Relaxed structures from a DFT study of an ordered monolayer of the carboxylic acid C19H38O2 (R-COOH → RCOO* + H*, R = octadecyl, H* on a surface anion) on bare α-Al2O3(0001)

They can include metastable forms, forms that only their symmetry keeps from distorting, and reference structures, such as a clean host or a free molecule. Many lattices were held, and may come from another functional. Learned potentials proposed many of the starting structures, and made any amorphous part.

A slab (16 Al, 19 C, 38 H and 26 O atoms), relaxed in rev-vdW-DF2 with the first 10 atoms held:
99
Lattice="2.6948 7.7793 0 -4.4914 1.5559 0 0 0 54" pbc="T T F"
Al -4.49 1.556 1
Al -0.897 4.668 1
O -1.574 0.59 1.137
O -3.192 2.625 1.137
O -0.621 3.009 1.137
O -2.472 5.258 1.137
O 0.401 5.737 1.137
O -1.519 7.677 1.137
Al -3.592 4.149 2.002
Al 0.001 7.261 2.002
Al -1.794 2.07 2.301
Al 1.797 5.19 2.301
O -0.211 1.608 3.304
O -2.196 3.655 3.289
O 0.61 4.041 3.276
O -1.114 6.301 3.287
O 1.403 6.793 3.31
O -0.27 8.722 3.332
Al -0.902 4.676 4.155
Al 2.693 7.774 4.228
Al -3.589 4.157 4.615
Al 0.01 7.257 4.654
O -2.263 5.119 5.444
O 0.267 5.603 5.45
O -0.624 3.173 5.467
O -1.504 7.916 5.521
O -1.363 0.503 5.584
O -3.439 2.547 5.57
Al -1.881 2.097 6.353
Al -2.653 6.731 6.457
Al -0.814 4.603 6.716
Al -4.437 1.542 6.941
O -1.267 6.138 7.506
O -1.887 3.445 7.641
O 0.691 4.221 7.6
O -2.84 1.049 7.706
O 1.599 6.679 7.773
O -0.011 1.561 8.227
Al -0.037 7.127 8.206
Al -3.149 4.387 8.372
H -0.894 1.883 8.526
O -2.385 5.138 9.908
O -0.663 6.647 9.919
C -1.814 6.223 10.301
H 2.076 7.392 10.377
H 0.902 5.33 11.268
C -2.503 7.034 11.37
C 2.366 6.96 11.352
H -1.027 8.614 11.403
H -1.066 1.898 11.502
H 0.467 1.591 12.33
H -2.22 6.576 12.34
C -0.63 1.464 12.425
H 0.636 7.613 12.485
C 1.734 7.751 12.491
H -1.124 4.206 12.729
H 2.085 7.343 13.46
C -1.125 2.242 13.643
C -0.721 3.715 13.638
H 0.382 3.787 13.558
H -2.228 2.16 13.713
H -1.039 6.456 14.03
H -0.729 1.763 14.561
H -2.293 4.441 14.938
C -1.187 4.469 14.883
C -0.71 5.919 14.942
H 0.398 5.945 14.916
H -1.134 8.649 15.289
H -0.829 3.933 15.785
H -2.314 6.622 16.213
C -1.208 6.676 16.172
C -0.77 8.14 16.202
H 0.336 8.196 16.156
H -3.941 3.09 16.545
H -0.849 6.164 17.087
H -2.444 2.663 17.381
C -1.266 8.896 17.433
C -3.548 2.588 17.452
H 2.121 7.269 17.489
H 0.406 3.752 17.802
H -0.887 8.396 18.346
H -2.564 4.927 18.615
C 0.461 1.78 18.694
C 0.828 3.263 18.702
H -0.639 1.675 18.779
H 0.295 5.981 19.08
H -3.61 2.851 19.598
H 1.813 5.586 19.893
H -0.757 3.892 20.034
C 0.343 3.998 19.952
C 0.713 5.48 19.976
H 0.212 8.224 20.395
H 0.764 3.503 20.85
C 0.228 6.207 21.232
H 1.723 7.797 21.226
H -0.872 6.114 21.302
C 0.627 7.682 21.262
H 0.635 5.695 22.124
H 0.264 8.183 22.173
